DFT results

monoclinic Rb2Pd2NpSe4 (C2/m, #12)
functional: r2SCAN+rVV10
number of 4p electrons per rubidium atom in filled states: 6.0
Rb 4p-band center vs. E_F (occupied states): -11.47 eV
number of 4d electrons per palladium atom in filled states: 9.2
Pd 4d-band center vs. E_F (occupied states): -2.57 eV
number of 6d electrons per neptunium atom in filled states: 2.4
number of 5f electrons per neptunium atom in filled states: 4.0

Sc4Ru2CuGa (R-3m)
functional: DFT-r2SCAN
ρ × λ (worst axis): 14.7 ×10⁻¹⁶ Ω m²